Calculated properties

crystal & symmetry & system & theory & computed band gap [eV] \\
\hline
ZnCd4S2Se3 & R3m & (0001) in-plane biaxial strain of -1% & DD-r2SCANH & 1.9 \\